Calculated properties

Calculations on the (10-1) face of As3Ni2Zr2 in C2/m with RPBE yield a DFT-RPBE adsorption energy Ead of molecularly adsorbed N2 of -0.20 eV.